DFT results

compound, system, functional, remark, result
CH3CH2OH* dissociation to CH3CHOH* + H* on PF3/Ir(111) with 2.9 PF3 species/nm², surface cell area 1.03 nm², r2SCAN+rVV10//rev-vdW-DF2, the same calculation in rev-vdW-DF2 missed its lab check on clean surfaces' barriers, "activation barrier from the adsorbed reactant 0.70 eV; reverse activation barrier from the separately adsorbed products 1.03 eV; energy of the transition state less that on the clean surface, both relative to the gas -0.03 eV"
dissociation of adsorbed SiH3Cl into adsorbed SiH3 and Cl on CO-precovered Co/Si-terminated CoSi(100) (3.4 CO/nm²), surface cell area 1.17 nm², RPBE//rev-vdW-DF2, "it may split as it lands; the barrier may be too high, as the path starts above the reactants' lowest state", activation barrier from the adsorbed reactant 0.57 eV
the reaction CH3CH* → CH2CH* + H* on Al/Cu-terminated θ-CuAl2(101), -, RPBE//rev-vdW-DF2, -, activation barrier from the adsorbed reactant 1.16 eV
dissociation step *(CH3)3CNH → *CH3C(CH3)NH + *CH3 on the (100) facet of HfN terminated by both Hf and N, -, optB88-vdW//rev-vdW-DF2, the same calculation in rev-vdW-DF2 missed its lab check, activation barrier from the adsorbed reactant 1.35 eV
reaction AlCpCl2* → AlCpCl* + Cl* on Al-terminated D023-ZrAl3(110), -, r2SCAN+rVV10//rev-vdW-DF2, the same calculation in rev-vdW-DF2 missed its lab check, activation barrier from the adsorbed reactant 0.10 eV; energy of the transition state relative to the gas-phase reactant -2.22 eV
the reaction Rh(hfac)(CO)2* → Rh(CF3C(O)CC(CF3)O)(CO)2* + H* on Rh(100), hfac: hexafluoroacetylacetonate, r2SCAN+rVV10//rev-vdW-DF2, the same calculation in rev-vdW-DF2 missed its lab check, activation barrier from the adsorbed reactant 1.20 eV; energy of the transition state relative to the gas-phase reactant -4.00 eV
dissociation of adsorbed AlH(CH3)2 into Al(CH3)2* and H* on Al-terminated RuAl(100) bearing 11.2 CO per nm², surface cell area 1.07 nm², optB88-vdW//rev-vdW-DF2, "the same calculation in rev-vdW-DF2 missed its lab check on clean surfaces' barriers; an adsorbed state may be short-lived; the surface itself rearranges; the layer rearranges into a higher form than its reference, and a lower one may exist", activation barrier from the adsorbed reactant 1.92 eV
the reaction CH3CH2OH* → CH3CH2O* + H* on Ru(0001) precovered with 2.9 CH2CHCH2 per nm², 1.02 nm² cell, r2SCAN+rVV10//rev-vdW-DF2, the same calculation in rev-vdW-DF2 missed its lab check on clean surfaces' barriers, activation barrier from the adsorbed reactant 0.53 eV; reverse activation barrier from the separately adsorbed products 1.39 eV
reaction Al(N(CH3)2)(Me-amd)* → Al(Me-amd)* + N(CH3)2* on Al-terminated Ni2Al3(10-11), "Me-amd: N,N'-dimethylacetamidinate", RPBE//rev-vdW-DF2, -, activation barrier from the adsorbed reactant 0.88 eV
the reaction MoF5* → MoF4* + F* on Mo(110) precovered with 3.6 C2H5 per nm², 1.12 nm² cell, rev-vdW-DF2, this method missed its lab check on clean surfaces' barriers; it may split as it lands, activation barrier from the adsorbed reactant 0.36 eV
H2* → 2 H* on Al/Rh-terminated RhAl(110) with 4.9 I atoms per nm² preadsorbed, surface cell area 1.01 nm², rev-vdW-DF2, this method missed its lab check on clean surfaces' barriers, "activation barrier from the adsorbed reactant 0.04 eV; reverse activation barrier from the separately adsorbed products 0.54 eV; energy of the transition state relative to the gas-phase reactant -0.11 eV; energy of the transition state less that on the clean surface, both relative to the gas 0.40 eV"
surface reaction AlI3(ads) → AlI2(ads) + I(ads) on Al/Sc-terminated Al3Sc(111) initially covered with 7.7 Br adatoms per nm², surface cell area 1.16 nm², RPBE//rev-vdW-DF2, "the reactant is unbound in this method, so this means little", activation barrier from the adsorbed reactant 1.56 eV